Crystal	Space group	System	Method	Result	experiment
LiCdO2	R-3m	-	SevenNet-l3i5 (machine-learned potential)	softest optical mode frequency at q = 0 (negative if unstable) 169.4 1/cm	-
MgHg2STe2	P3m1	-	DFT (PBEsol)	softest optical mode frequency at q = 0 (negative if unstable) 18.03 1/cm	-
YAlO3	R32	+2.4% uniaxial strain along [1-100]	r2SCAN meta-GGA	softest optical mode frequency at q = 0 (negative if unstable) 119.0 1/cm	-
WO3	Cmcm	-	MACE-MPA-0 (machine-learned potential)	softest optical mode frequency at q = 0 (negative if unstable) -47.84 1/cm	-
cubic ZnS	-	-0.5% equibiaxial strain in (001)	DFT (PBEsol)	softest optical mode frequency at q = 0 (negative if unstable) 283.2 1/cm	-
α-PbO2-type SnO2	Pbcn	-1.5% uniaxial strain along [100]	r2SCAN meta-GGA	softest optical mode frequency at q = 0 (negative if unstable) 145.5 1/cm; ε∞ (isotropic average) 4.198; direction-averaged n(0) 2.049	unstrained SnO2 (P42/mnm): refractive index 2 (mean index); unstrained SnO2 (rutile, P42/mnm): electronic permittivity 4 (directional average)
NbTaC2	P-6m2	-	PET-OMat-S (machine-learned potential)	softest optical mode frequency at q = 0 (negative if unstable) 183.5 1/cm	-
Y2CuS4	I4/mmm	-	SevenNet-0 (machine-learned potential)	softest optical mode frequency at q = 0 (negative if unstable) -103.3 1/cm	-
marcasite-type RuSb2	-	(001) plane strained biaxially by +2.4%, remaining dimensions unchanged	PET-MAD-S 1.6+D3(BJ) (machine-learned potential)	softest optical mode frequency at q = 0 (negative if unstable) 89.66 1/cm	-
PbI2	-	nanosheet	CHGNet 0.3.0 (machine-learned potential)	softest optical mode frequency at q = 0 (negative if unstable) 22.09 1/cm	-
ZrSiC2	P63mc	-	PET-MAD-S 1.6 (machine-learned potential)	softest optical mode frequency at q = 0 (negative if unstable) 67.69 1/cm	-
Al2TeSe	R3m	on the lattice of Ga2TeSe	PBE+D3(BJ)	softest optical mode frequency at q = 0 (negative if unstable) 56.05 1/cm	-
ZrWSe5	I4mm	-	PET-OMat-S (machine-learned potential)	softest optical mode frequency at q = 0 (negative if unstable) -50.52 1/cm	-
Cs2PdC2	P-3m1	pressure: 2 GPa	PET-OMat-S (machine-learned potential)	softest optical mode frequency at q = 0 (negative if unstable) 27.05 1/cm	-
t-HfO2	-	pressure: 4 GPa	DFT (PBE)	softest optical mode frequency at q = 0 (negative if unstable) 78.44 1/cm; ε∞ (isotropic average) 5.045; direction-averaged n(0) 2.246; double refraction (ne − no) -0.110	HfO2 (phase not stated) at ambient pressure: electronic permittivity 4 (refractive index squared), refractive index 1.95 (infrared)
ZnAl2S4	-	sheet	MACE-MPA-0 (machine-learned potential)	softest optical mode frequency at q = 0 (negative if unstable) 40.58 1/cm	-
LaSbIn2O6	R32	-	DFT (PBEsol)	softest optical mode frequency at q = 0 (negative if unstable) -163.0 1/cm	-
TiAl	P-6m2	-3% equibiaxial strain in (0001)	EAM (force field)	softest optical mode frequency at q = 0 (negative if unstable) 106.6 1/cm	-
Sn3PbO4	-	sheet	PET-MAD-S 1.6 (machine-learned potential)	softest optical mode frequency at q = 0 (negative if unstable) 64.13 1/cm	-
rock-salt NbC	-	+1.6% equibiaxial strain in (001)	SCAN	softest optical mode frequency at q = 0 (negative if unstable) 455.9 1/cm	-
KAuS	Cmcm	-0.8% strain applied along the [001] axis	DFT (PBEsol)	softest optical mode frequency at q = 0 (negative if unstable) 41.71 1/cm; ε∞ (isotropic average) 4.857; direction-averaged n(0) 2.204	-
Na2CuCl3	P-3m1	-	PET-OMat-S (machine-learned potential)	softest optical mode frequency at q = 0 (negative if unstable) -34.00 1/cm	-
SiSe2	Ibam	-0.75% equibiaxial strain in (100)	PBE+D3(BJ)	softest optical mode frequency at q = 0 (negative if unstable) 56.57 1/cm; ε∞ (isotropic average) 5.702; direction-averaged n(0) 2.388	-
CaCdZnTe3	P3m1	-	SevenNet-0+D3(BJ) (machine-learned potential)	softest optical mode frequency at q = 0 (negative if unstable) 18.98 1/cm	-